{"formula": "CoSi2(110) slab with one Br atom substituted at the Co site 3.8 Å below its Co/Si-terminated surface", "xc": "BEEF-vdW on rescaled rev-vdW-DF2 geometries", "remark": "the same calculation in rev-vdW-DF2 missed its lab check on pure metals", "substitution energy (Br taken from gaseous HBr minus ½ H2, Co returned to ferromagnetic solid Co) [eV]": 4.39}
{"formula": "a-InGaZnO4 at a low density of 5.24 g/cm³", "case": "In atom (bonded to 4 O; to 5 O without the defect; 2.58 Å from the defect) at an O vacancy (charge +2; the missing O was bonded to 1 In, 1 Ga and 1 Zn; nearest metals In at 2.6 Å, Zn at 2.9 Å and Zn at 3.4 Å)", "xc": "LAK on r2SCAN geometries", "remark": "such values missed their lab check, which had only other elements; a learned potential made the glass; includes a lasting rearrangement of the glass", "quadrupole coupling C_Q of ¹¹⁵In [MHz]": 375}
{"formula": "Ba1 Tl2", "sg": "P6_3/mmc", "case": "r2SCAN lattice parameters and atomic positions", "xc": "hybrid DFT (HSE06)", "mean Fermi velocity [×10⁵ m/s]": 7.46}
{"formula": "Ge", "case": "Re at a substitutional site, Δμ_i = 0 for all elements, relative to the elemental phases", "xc": "hybrid DFT (HSE06)", "remark": "an unsure finite-size correction; a hybrid suits this metal reservoir poorly; not checked against measurements", "formation energy with Fermi level in mid gap [eV]": 2.88, "most stable charge with Fermi level in mid gap [e]": -1, "formation energy with Fermi level at valence band top (charge 0) [eV]": 3.16, "formation energy with Fermi level at valence band top (charge -1) [eV]": 3.26}
{"formula": "amorphous 1:1:4 indium-gallium-zinc oxide", "case": "Zn atom (with a share of the trapped electrons; neighbours O at 2.04, 2.11, 2.29 and 2.44 Å; nearest metal Ga at 2.44 Å; 5.19 Å from the defect) at an O vacancy holding one H (charge -1; as H on metal; the missing O was bonded to 2 Ga and 1 Zn; nearest metals Ga at 1.8 Å, Zn at 1.9 Å, Ga at 2.7 Å, Ga at 3.1 Å and Ga at 3.4 Å)", "xc": "DFT (r2SCAN)", "remark": "not checked against measurements; a learned potential made the glass; it may ionize in a larger cell; metals trap two of the electrons, and in HSE06 such forms are almost never as stable as charge +1; without the cell's charged background, about 0.2 eV higher per unit of positive charge; with the core hole its sign may differ", "initial-state Zn 1s binding-energy shift (relative to its element's mean in the defect-free film) [eV]": 0.46, "initial-state Zn 1s binding-energy shift (relative to the same atom without the defect) [eV]": 0.16}
{"formula": "CO on the Si-terminated (111) surface of C54-phase TiSi2", "xc": "rev-vdW-DF2", "remark": "this method missed its lab check on binding energies", "harmonic free energy of adsorption at 10 Pa (200 °C) [eV]": -0.17, "harmonic free energy of adsorption at 10 Pa (300 °C) [eV]": 0.06, "harmonic free energy of adsorption at 10 Pa (400 °C) [eV]": 0.28}
{"formula": "aqueous [MoO2(C2H3O2)(C2H4O2)(OH)(H2O)] complex", "case": "distorted octahedral, singlet, ligand bound by 2 carboxyl O, protonated at carboxyl O; ligand, in any protonation state: acetate", "xc": "B3LYP-D4/C-PCM with no outer waters", "O-H bond length of the most positive H [Å]": 0.972, "zero-point energy [kJ/mol]": 412.8, "coordination number of Mo": 6}
{"formula": "reaction CpH* → (Cp)* + H* on Ni/Si-terminated NiSi(010) (axes b < a < c)", "xc": "harmonic transition-state theory on rev-vdW-DF2", "remark": "this method missed its lab check on barriers", "log10 of the forward rate constant in s⁻¹ (200 °C)": 4.9, "log10 of the forward rate constant in s⁻¹ (300 °C)": 6.4, "log10 of the forward rate constant in s⁻¹ (400 °C)": 7.5, "log10 of the backward rate constant in s⁻¹ (300 °C, per site at unit coverages)": 5.9, "log10 of the reaction probability per collision from the gas (300 °C)": 0.0}
{"formula": "bare α-Al2O3(0001)", "case": "ordered monolayer of the carboxylic acid C12H22O2 (R-COOH → RCOO* + H*, R = undec-10-enyl, H* on a surface anion), 3.41 molecules per nm², 2 per cell", "xc": "optB88-vdW on rev-vdW-DF2 geometries", "remark": "not checked against measurements", "reaction energy per molecule (from the uncoated surface and the gas, negative if favourable) [eV]": -3.57}
{"formula": "vacancy-compensated Lu-doped Pca2₁ ZrO2, Lu on 6.25% of cation sites and vacancies on 1.56% of O sites", "case": "(111) film, +2% epitaxial strain, one Zr30Lu2O63 SQS supercell", "xc": "r2SCAN+rVV10", "remark": "not checked against measurements", "lattice constant a [Å]": 5.314, "lattice constant b [Å]": 5.112, "lattice constant c [Å]": 5.140}
{"formula": "conversion of [Cd(OH)2(H2O)4] to [Cd(OH)3(H2O)2]⁻ in water by H⁺ dissociation coupled with H2O elimination", "xc": "PBE0-D3(BJ)/SMD//B3LYP-D4 with 12 explicit outer waters", "remark": "the same calculation in ωB97M-V/SMD missed its lab check; the method's mean absolute error on like measurements is 2.2 log units", "pKa at 25 °C": 11.2}
{"formula": "aqueous equilibrium [Al(H2O)6]³⁺ + C6H5O7³⁻ ⇌ [Al(C6H5O7)(H2O)3] + 3 H2O", "case": "ligand, in any protonation state: citrate", "xc": "LC-ωPBE-D3(BJ)/SMD//B3LYP-D4 with no outer waters", "remark": "the same calculation in ωB97M-V/SMD missed its lab check; the method's mean absolute error on like measurements is 8.8 log units", "log10 of the binding constant at 25 °C": 37.2}
{"formula": "first intermediate in the aqueous cleavage of the Si-O bond of Si(OSiH3)2(OH)-OSiH3 (a cluster model of SiO2) by acetic acid", "case": "3 further explicit waters, etchant at 1 mol/L, associative path; at this point: adduct", "xc": "B3LYP-D4/C-PCM", "Si-O distance (bond to the leaving group) [Å]": 1.749}
{"formula": "GaMe3 adsorbed on bare rutile TiO2(110)", "case": "non-dissociative adsorption, θ = 0.87 nm⁻²", "xc": "rev-vdW-DF2//r2SCAN+rVV10", "remark": "not checked against measurements; depends on the slab's thickness; at best metastable, as a reacted form is lower in r2SCAN+rVV10", "adsorption energy (negative if bound) [eV]": -0.59}
{"formula": "clean TiN(100) surface", "case": "reaction [C4H10N]* + Ru(tmm)(CO)3 → [C4H10N]Ru(tmm)(CO)2* + CO (Ru(tmm)(CO)3 = tricarbonyl(trimethylenemethane)ruthenium) at a full inhibitor layer of butylamine (bound by BuNH2 → C4H10N* + ½ H2; 5.6 per nm²), less one molecule per cell,, supercell area of 1.78 nm²", "xc": "optB88-vdW//r2SCAN+rVV10", "remark": "not checked against measurements; a higher saddle may lie on the way; a spectator ligand has slipped on or left its metal; an unconfirmed saddle; its electronic state is in doubt", "activation barrier (from the adsorbed state) [eV]": 2.47}
{"formula": "zinc–bromine neutral-atom pair in isolation", "case": "energies in the center-of-mass system, collision at zero impact parameter, lowest state found", "xc": "scalar-relativistic CCSD(T)", "remark": "not checked against measurements", "distance of closest approach (at 1000 eV) [Å]": 0.589, "distance of closest approach (at 3000 eV) [Å]": 0.4093}
{"formula": "tetragonal (P42/nmc) ZrO2", "case": "stress-free", "xc": "r2SCAN+rVV10", "mean Born effective charge of Zr [e]": 5.45, "mean Born effective charge of O [e]": -2.73}
{"formula": "Ru", "sg": "P6_3/mmc", "case": "tensile axis ∥ [0001], all other σ_ij = 0", "xc": "DFT (r2SCAN)", "remark": "past the first instability in r2SCAN", "distance between the Ru-Ru neighbours that the load stretches most (at 22.5% tensile strain) [Å]": 3.012}
{"formula": "interstitial H in amorphous In-Ga-Zn oxide (In:Ga:Zn = 2:3:1)", "case": "174-atom sample no. 2", "xc": "DFT (r2SCAN)", "remark": "a learned potential made the glass; the activation energy is too high, to judge by measurements", "long-range migration barrier from the deepest site (charge +1) [eV]": 1.65}
{"formula": "amorphous In-Ga-Zn oxide (In:Ga:Zn = 1:1:2)", "case": "O atom (neighbours Zn at 1.97 Å (which has 4 O), Zn at 2.00 Å (4 O), Zn at 2.01 Å (4 O), Zn at 2.03 Å (4 O)), defect-free, quenched sample 3, 1 eV broadening, energy scale calibrated to ZnO's measured peak", "xc": "r2SCAN with a full core hole", "remark": "not checked against measurements; a learned potential made the glass", "peak cross-section of the O K-edge absorption (1st of 2 peaks) [Mb]": 1.31, "peak cross-section of the O K-edge absorption (2nd of 2 peaks) [Mb]": 0.51}
{"formula": "bare Mo(110)", "case": "surface Mo atom (bonded to 10 Mo, and to Ru of the adsorbate; 0.1 Å above the adsorbate-free surface's top heavy atom; one of 4 alike) beside the adsorbed product of the step RuCp2 → Ru(C5H5)* + C5H5*, coverage 0.89 per nm²", "xc": "r2SCAN+rVV10", "remark": "the product may have lower forms", "shortest bond length Mo-Mo [Å]": 2.71, "longest bond length Mo-Mo [Å]": 3.23, "bond length Mo-Ru (to the adsorbate) [Å]": 2.42}
{"formula": "ligand redistribution MoF6(g) + AlCl3(g) → MoClF5(g) + AlCl2F(g)", "xc": "ωB97X-D3(BJ) (ωB97X-V for some structures)", "transition-state entropy at 298 K and 1 bar (relative to the separated reactants, singlet path, step 1 of 2) [J/(mol K)]": -149.4, "zero-point contribution to the transition-state enthalpy (relative to the separated reactants, singlet path, step 1 of 2) [kJ/mol]": 3.9}
{"formula": "GaN (P63mc) at a doping level of 2.7×10²¹ cm⁻³ (6.25% substitution of Ga by Ge)", "case": "periodic dopants in charge state q = 0, undoped lattice parameters from r2SCAN, w/o SOC", "xc": "TASK on r2SCAN geometries", "remark": "not checked against measurements", "calculated band gap of the undoped host [eV]": 2.987}
{"formula": "a-In-Ga-O (cation ratio In:Ga = 1:1)", "case": "Ga atom (bonded to 5 O; 3.23 Å from the defect) at an O vacancy holding one H (charge -1; as H on metal; the missing O was bonded to 1 In and 2 Ga; nearest metals Ga at 1.9 Å, Ga at 2.0 Å, In at 2.2 Å, In at 3.1 Å and Ga at 3.2 Å)", "xc": "LAK on r2SCAN geometries", "remark": "such values missed their lab check; a learned potential made the glass; it may ionize in a larger cell; metals trap two of the electrons, and in HSE06 such forms are almost never as stable as charge +1; the sign means little, as η is near 1", "quadrupole coupling C_Q of ⁷¹Ga [MHz]": -18.0}